Simulation summary

compound	symmetry	functional	result
TlTiVO₆	P4₂nm	r2SCAN	electron mass (in the ab plane) 1.9 m_e; electron mass (along c) 1.1 m_e
Na2LiRhH6	P-3m1	r2SCAN with spin–orbit coupling	r2SCAN gap with the coupling 3.27 eV
CsNiVBr₆	C2	r2SCAN+U+rVV10	nearest neighbours (V–Br) 2.52 Å; nearest neighbours (Ni–Br) 2.55 Å; nearest neighbours (Cs–Br) 3.55 Å
Hf₄PdGa₃	Pmm2	r2SCAN	reflectance (450 nm) 41 %; reflectance (550 nm) 47 %; reflectance (633 nm) 53 %; reflectance (650 nm) 52 %
PbZnNiO₄	Imma	r2SCAN+U	volume 12.1 Å³/atom
Au8Zn2Ge	Cm	r2SCAN	volume 17.4 Å³/atom
ErMoO₄F	P2₁/c	r2SCAN	field gradient Vzz (Mo) 5.76 ×10²¹ V/m²; field gradient's asymmetry (Mo) 0.76; quadrupole coupling size (Mo) 3.07 MHz; highest NQR line (Mo) 0.844 MHz; field gradient Vzz (F) -2.87 ×10²¹ V/m²; field gradient's asymmetry (F) 0.71
ZnAl5	Cm	r2SCAN	nearest neighbours (Zn–Al) 2.78 Å; nearest neighbours (Al–Al) 2.79 Å
C₃₀H₃₂Cl₂Cu₂N₆O₂S₂	C2/m	r2SCAN+rVV10	mean Bader charge (Cl) -0.72 e
SrLaNi₂P₂	P3̄m1	r2SCAN	absorption of a small sphere in water (400 to 700 nm) 22 μm²/μm³; absorption of a small sphere in water (700 to 1350 nm) 8.5 μm²/μm³
C₁₈H₁₀F₂N₂O₄	P1̄	r2SCAN+rVV10	nearest neighbours (H–O) 1.04 Å; nearest neighbours (C–H) 1.08 Å; nearest neighbours (C–O) 1.23 Å; nearest neighbours (C–F) 1.34 Å; nearest neighbours (C–N) 1.34 Å
ZrIrZn	Cmcm	r2SCAN	interband ε2 (0.5 eV) 29; interband ε2 (0.75 eV) 26; interband ε2 (1 eV) 23; interband ε2 (1.25 eV) 20; interband ε2 (1.5 eV) 16; interband ε2 (2 eV) 15
La₂CoPdO₆	R3̄	HSE06	calculated band gap 2.35 eV
CaSi	Pnma	r2SCAN	absorption of a small sphere in water (400 to 700 nm) 12 μm²/μm³; absorption of a small sphere in water (700 to 1350 nm) 5.5 μm²/μm³
Ba₃Ta₂O₈	R3̄m	r2SCAN	elastic constant (C11) 98.9 GPa; elastic constant (C12) 43.8 GPa; elastic constant (C13) 61.4 GPa; elastic constant (C33) 183 GPa; elastic constant (C44) 23.4 GPa; elastic constant (C14) -5.0 GPa
Na3Ag3As2	R-3m	r2SCAN	electron mass (in the ab plane) 0.14 m_e; electron mass (along c) 1.9 m_e